DFT results

r²SCAN+rVV10 run on Mg2ZnO3 in No. 164 finished: density = 4.79 g/cm³, energy above competing phases = 26 meV/atom, cohesive energy = 4.86 eV/atom
r²SCAN run on (11-20) In3SnO6 surface in No. 148 finished: surface energy = 0.6 J/m²